DFT results

monoclinic Pb₅CdTe₆ (space group C2/m), [010] axis strained uniaxially by +1.5%
functional: HSEsol
calculated lowest direct band-gap energy E_dir: 1.313 eV

delafossite AgAlO₂ (space group R3̄m), [0001] axis strained uniaxially by -2.4%
functional: HSE06@PBE
calculated lowest direct band-gap energy E_dir: 4.095 eV